Calculated properties

Formula & Symmetry & System & Theory & Remark & Result \\
\hline
rock-salt MgO with 4 Y for Mg and 2 Mg vacancies in 16 formula units & - & lowest arrangement found, stress-free, space group C2, pseudocubic axes a ≤ b ≤ c, single domain at 0 K and fixed strain & LDA & not checked against measurements; r2SCAN+rVV10 misses the rise in permittivity seen in real (Be,Mg)O films & dielectric constant along c between fields of ±1 MV/cm 27.2; induced polarization at 1 MV/cm in the stiffer direction along the c axis 2.31 μC/cm2; stored energy density at 1 MV/cm along c (stiffer field polarity) 1.15 J/cm³; change in c-axis polarization on applying 1 MV/cm along c with the softer polarity 2.33 μC/cm2; stored energy density at 1 MV/cm along c (softer field polarity) 1.16 J/cm³ \\
Co interstitial in a-ZrSiO$_4$ & - & q = 0 e, averaged over the simulation cells & r2SCAN & not checked against measurements; a learned potential made the glass; charge or spin leaves the guest in some cells & migration barrier over 10 Å from the lowest-energy site 1.56 eV \\
amorphous Ga-Zn-O with Ga:Zn = 1:1 & - & O atom (bonded to 2 Ga and 1 Zn; to 2 Ga and 2 Zn without the defect; 3.00 Å from the defect) at interstitial H (charge +1; as a hydroxyl; nearest metals Ga at 2.4 Å, Zn at 2.6 Å, Zn at 2.9 Å, Ga at 3.2 Å and Zn at 3.2 Å) & r2SCAN & not checked against measurements; a learned potential made the glass; includes a lasting rearrangement of the glass; without the cell's charged background, about 0.2 eV higher per unit of positive charge; with the core hole its sign may differ & O 1s binding energy shift in the initial-state approximation, relative to the O mean in the pristine film 0.22 eV; defect-induced initial-state shift in the O 1s binding energy of the same atom -0.57 eV \\
molybdenum mononitride & Pnma & point defect Cl$_\text{i}$, host N forced off its site and replaced there by Cl, exposed to 1 bar HCl + 1 bar H$_2$, compound formation suppressed & PBEsol on rescaled r2SCAN geometries & not checked against measurements; the defect's cell may have distorted, which slightly raises its energy; the small cell strains the interstitial, raising its energy & log10 of the equilibrium concentration of dissolved Cl in atoms per host atom at 100 °C -97.3; log10 of the equilibrium concentration of dissolved Cl in atoms per host atom at 400 °C -56.4; log10 of the equilibrium concentration of dissolved Cl in atoms per host atom at 800 °C -37.3 \\
Al(CH3)2Cl adsorbed on Al/Ir-terminated IrAl(110) precovered with 2.9 CH2CHCH2 per nm² & - & 1.02 nm² cell & optB88-vdW//rev-vdW-DF2 & the same calculation in rev-vdW-DF2 missed its lab check on clean surfaces & adsorption energy E$_{ads}$ (negative = bound) -1.73 eV; ΔE$_{ads}$ relative to the clean surface (positive = weaker adsorption) 0.13 eV \\
bare Rh(111) surface & - & ordered monolayer of the carboxylic acid C7H5F9O2 (R-COOH → RCOO* + ½ H2, R = 1H,1H,2H,2H-perfluorohexyl), molecules packed at 2.68 per nm², 1 to a cell & BEEF-vdW on rev-vdW-DF2 geometries & not checked against measurements & monolayer formation energy per molecule from the uncoated substrate and the vapor (negative values favorable) -1.05 eV; bare-substrate work function 5.36 eV \\
Ta-doped β-Ga$_2$O$_3$ (C2/m, 4.17% of Ga sites substituted, 1.6×10²¹ cm⁻³) & - & ordered array of neutral impurities, 6 nearest-neighbor O, pure host's r2SCAN lattice, local symmetry C$_s$, spin-orbit coupling neglected & r2SCAN & not checked against measurements & Ta contribution to the conduction band minimum 4.9 %; conduction-band-edge spin splitting ΔE$_c$ (minority − majority) 0.055 eV \\
amorphous In-Zn-O with In:Zn = 1:5 & - & O atom (bonded to 4 Zn; 3.50 Å from the defect) at an O vacancy (charge 0; the missing O was bonded to 4 Zn; nearest metals Zn at 1.7 Å, Zn at 1.7 Å, Zn at 1.8 Å, Zn at 2.4 Å and Zn at 3.2 Å) & LAK on r2SCAN geometries & such values missed their lab check; a learned potential made the glass & ¹⁷O quadrupole coupling C_Q (eQV_zz/h) -2.03 MHz \\
the reaction N2H4* → NH2NH* + H* on Ir(111) precovered with 2.9 PF3 per nm² & - & 1.03 nm² cell & optB88-vdW//rev-vdW-DF2 & the same calculation in rev-vdW-DF2 missed its lab check on clean surfaces' barriers; any barrier to entering the layer is left out & transition-state energy referenced to the vapor-phase reactant -0.95 eV \\
amorphous Ga$_2$O$_3$ & - & O atom (bonded to 3 Ga at 1.85 to 1.93 Å) (the lower in coupling of 2 such), undefected host, quenched structure no. 6 & r2SCAN with semicore states & such values missed their lab check; a learned potential made the glass & ¹⁷O quadrupole coupling C_Q (eQV_zz/h) 4.58 MHz \\
Ti-doped GaAs (F-43m, 6.9×10²⁰ cm⁻³, 3.12% of Ga sites substituted) & - & periodic doping, neutral charge state, lattice vectors held at pristine r2SCAN values, -42m symmetry at the dopant, SOC off & r2SCAN & not checked against measurements; another form is close in energy, and other methods may prefer it & Ti contribution to the conduction band minimum 0.1 %; conduction-band-edge spin splitting ΔE$_c$ (minority − majority) 0.003 eV \\
germanium (100) surface (2×1) whose dimers each carry one hydrogen atom and one OH group, with all the groups on the same side of the row & - & surface Ge atom (bonded to 3 Ge, and to Cl of the adsorbate; 1.7 Å below the adsorbate-free surface's top heavy atom) beside reacted HCl (split into Cl (on Ge) and H2O (with OH from the slab, with no bond to the surface)), at a coverage of 0.78/nm² & PBEsol ΔSCF on r2SCAN+rVV10 geometries & a 3p hole stands in for the 3d one; other products may be lower & E$_B$(Ge 3d5/2) (adsorbate-free surface E$_{vac}$ = 0, calibrated to one experimental line) 34.46 eV; Ge 3d5/2 CLS relative to the substrate component 0.59 eV \\
w-aluminum nitride & - & Ga$_\text{Al}$-V$_\text{Al}$, charge -1, spin 1, about C1 symmetry, nucleus: Al with 4 N at 1.86 to 1.89 Å, 3.8 Å from the atom with the most spin, mean of 2 alike & r2SCAN on HSE06 geometries & the isotropic part lacks core polarization & ²⁷Al isotropic hyperfine coupling constant -14.1 MHz; ²⁷Al dipolar hyperfine coupling b (A$_∥$ = a$_{iso}$ + 2b) 0.51 MHz \\
bare, unpassivated (-111) surface of the monoclinic polymorph of HfO$_2$ & - & surface Hf atom (bonded to 5 O, and to O of the adsorbate; 1.0 Å below the adsorbate-free surface's top heavy atom) beside intact adsorbed acetone, at a coverage of 0.76/nm² & HSE06 ΔSCF on r2SCAN+rVV10 geometries & its lab check passed, but had no case like this; its calibration, in a metal, may not carry over; a bond of the surface opens; less sure for a transition metal in a compound & E$_B$(Hf 4f7/2) (adsorbate-free surface E$_{vac}$ = 0, calibrated to one experimental line) 21.27 eV \\
W(CH$_3$)$_6$ on Si-terminated tetragonal WSi$_2$(112) with 6.4 preadsorbed Cl atoms per nm² & - & slab area 1.24 × 10⁻¹⁴ cm² per cell & rev-vdW-DF2 & the surface itself rearranges; an adsorbed state may be short-lived; only a state on top of the layer, and a chemisorbed one may have been missed; the layer has a lower arrangement that the search missed; may include a further rebuilding of the surface & d$_{max}$(W-C) within the adsorbate 2.19 Å \\
O adsorbed on clean Nb(110), coverage 4.3 nm⁻² & - & removal of one surface atom as Nb(g), periodic surface cell, 0.92 nm² in area & r2SCAN+rVV10 & not checked against measurements; an upper bound & E$_{removal}$ (easiest site found, any ligands from the surface) 7.45 eV \\
Si(111), with one H on each top Si atom, then modified (added HF: 1.7 per nm²) & - & recoil ejection of Si(SiH)F2 from the surface, kick along the outward normal to the group Si(SiH)F2 as a whole, which has 3 Si-Si bonds to the surface and whose Si lies 2.98 Å below the highest atom, 1.15 nm² cell at 0 K, one trajectory after a recoil of 24.88 eV & r2SCAN molecular dynamics & - & peak restoring force on the Si(SiH)F$_2$ group 4.99 eV/Å; Si(SiH)F$_2$ height relative to its initial position at maximum force 1.39 Å; polar emission angle of SiF$_2$(SiH) on clearing the surface 0 degrees; in-plane translational energy of SiF$_2$(SiH) on leaving the surface 0.00 eV; rotational and vibrational kinetic energy of SiF$_2$(SiH) on leaving the surface 0.64 eV; E$_{kin}$ of the slab at the instant the ejected SiF$_2$(SiH) clears the surface 0.23 eV \\
ordered AlSb$_{0.125}$As$_{0.875}$ & F-43m & point defect Pb$_\text{Al}$, ordered-alloy host, Wyckoff position 16e, coordinated by 4 As atoms (mean bond length 2.48 Å) & G0W0@r2SCAN + r2SCAN relaxation energies & spin-orbit coupling matters here, and is left out; a charge may not be stable; not converged with the cell's size; not checked against measurements & acceptor ionization energy (-/0) 1.78 eV \\
zirconium diboride & P6/mmm & point defect Ag$_\text{B}$, element-rich limits at μ$_i$ = μ$_i$(pure element) or where a vacancy formation energy reaches zero, other compounds neglected & RPBE on r2SCAN geometries & not checked against measurements; may not be converged with the cell's size & solution energy of Ag under Zr-rich conditions, relative to bulk Ag 4.04 eV; solution energy of Ag under B-rich conditions, relative to bulk Ag 5.54 eV \\
a-In–Ga–Zn–O with cation ratio In:Ga:Zn = 3:1:1 & - & O atom (bonded to 3 In; 3.88 Å from the defect) at an O vacancy (charge 0; the missing O was bonded to 2 In and 2 Zn; nearest metals Zn at 1.5 Å, In at 1.9 Å, In at 2.3 Å, Zn at 2.3 Å and Zn at 3.5 Å) & r2SCAN & not checked against measurements; a learned potential made the glass; it may ionize in a larger cell; with the core hole its sign may differ & O 1s binding energy shift in the initial-state approximation, relative to the O mean in the pristine film -0.10 eV; defect-induced initial-state shift in the O 1s binding energy of the same atom -0.08 eV \\
PH$_3$ adsorbed on α-cristobalite SiO$_2$(101) with 4.9 OCH$_3$ per nm² & - & not dissociated, surface concentration 0.61E14 cm-2 & RPBE-D3//r2SCAN+rVV10 & not checked against measurements & adsorption energy (negative if bound) -0.16 eV \\
hydroxylated hexagonal La2O3(0001), with 10.0 OH per nm² & - & surface O atom (bonded to 2 H and 2 La; donating an H bond to F, donating an H bond to O; 0.2 Å above the adsorbate-free surface's top heavy atom) beside intact adsorbed MoF6, coverage 0.83 per nm² & r2SCAN on r2SCAN+rVV10 geometries & one of several forms of this termination; the surface is metastable, as it has a lower form; a bond of the surface opens; a little less sure, as it converged slowly & Bader charge on O in the core-hole state, including the charge of the hole -0.87 e \\
H$_2$O$_2$-mediated cleavage of the Si-N bond of the silicon nitride cluster model SiF$_3$-N(SiH$_3$)$_2$ in water, the O-O bond of H$_2$O$_2$ staying intact & - & 3 extra explicit H2O, [etchant] = 1 M, associative alternative to the lowest pathway found & ωB97M-V/SMD//B3LYP-D4 & this method missed its lab check; ωB97M-V's Si-N barriers are far below those from measured etch rates & Gibbs free energy barrier at 25 °C (largest rise from the reactants or any preceding minimum) 55.0 kJ mol⁻¹ \\
HfO$_2$ with the monoclinic P21/c structure and 12.5% cationic substitution by Ce & - & epitaxially strained to the (001) plane of the polar phase at 0% biaxial strain, in its own lowest-energy orientation, single Hf$_{28}$Ce$_4$O$_{64}$ SQS & HSE06 on r2SCAN+rVV10 geometries & not checked against measurements & energy difference from the polar Pca2_1 film, E − E$_{film}$(Pca2_1) -30.4 meV per formula unit \\